Computed values

crystal; space group; case; theory; remark; result
YSc₂InC; P4/mmm, No. 123; -; GGA-PBEsol; -; "DOS within ~0.2 eV of EF 0.221 states/eV per atom; arithmetic mean of the Voigt and Reuss shear moduli 78.12 GPa; aggregate Young's modulus Y (VRH) 184.8 GPa; C11 204.6 GPa; C12 55.89 GPa; C13 33.76 GPa"
Sr₂CaB₆O₁₂; R3̄, No. 148; -; r2SCANh; -; theoretical energy gap 6.52 eV
Ta₃Co₃Cu₄; P3m1, No. 156; -; PET-OMat-S (machine-learned potential); -; ΔHf 0.27 eV per atom
PdCu; R3̄m, No. 166; P = 3 GPa; GGA-PBEsol; -; "reflectivity at 589 nm 66.47 %; real refractive index (589 nm) 2.096; extinction coefficient κ (λ = 589 nm) 3.927; real refractive index (193 nm) 1.139; extinction coefficient κ (λ = 193 nm) 1.668"
PdAgCuSe4; Imma; -; BEEF-vdW; -; volume per atom 22.8 A^3/atom
Zr3NiGe2Si2; Pmm2; -; GGA-PBEsol; -; DOS within ~0.2 eV of EF 0.388 states/eV per atom
ordered ZnAs₀.₇₅P₁.₂₅; P1, No. 1; -; PET-OMat-S+D3(BJ) (machine-learned potential); -; bulk modulus 67 GPa
FePdNi; Amm2, No. 38; -; AM05; -; magnetic moment 1.28 μ_B/atom
gold(III) chloride (AuCl₃); P2₁/c, No. 14; -; HSE06+D3(BJ); -; electron effective mass m* 1.83 mₑ
Mg₅ZrTa₃; C2/m, No. 12; C2/m ordering, 43% unlike pairs; r²SCAN; -; "DOS within ~0.4 eV of EF 0.527 states/eV per atom; energy relative to the Imm2 ordering -4.730 meV/atom"
Al₄PAsBiSb; Pm, No. 6; -; HSE; doubtful: it includes the strain energy of another functional's geometry; ΔHf -0.34 eV per atom
HgZn₅S₅Se; P3m1, No. 156; -; Stillinger-Weber (force field); -; "arithmetic mean of the Voigt and Reuss shear moduli 27.47 GPa; aggregate Young's modulus Y (VRH) 74.17 GPa; C11 119.0 GPa; C12 62.25 GPa; C13 62.31 GPa; C33 131.1 GPa"
NaSrCoH₆; F4̄3m, No. 216; -; MACE-MPA-0 (machine-learned potential); without LO-TO splitting; top zone-centre optical mode 1827 cm^-1
lanthanum tantalate (LaTaO₄); Pbca, No. 61; (001) biaxial strain, ε = +2.4%; rev-vdW-DF2; -; reciprocal of the direction-averaged inverse hole effective mass 1.582 mₑ
TiSn2Pt2Se10; P3m1; +1.2% uniaxial strain along [1-100]; vdW-DF2; -; volume per atom 26.8 A^3/atom
NaH₆PO₆; P2₁2₁2₁, No. 19; P = 2.5 GPa; r²SCAN; -; ε(0) 5.3